First-principles data

## orthorhombic FeSi2, Cr substitutional on Fe (Cr_Fe) (site 2 of 2), 1 in 8
LDA results
remark: doubtful: it includes the strain energy of another functional's geometry
substitution energy: 1.75 eV

## Ta2Zn3Al3 (Pmmm), neutral antisite Al on the Ta sublattice (Al_Ta), 32-atom cell
BEEF-vdW results
near-Fermi-level density of states (DOS, window half-width ≈ 0.4 eV): 0.319 states/eV per atom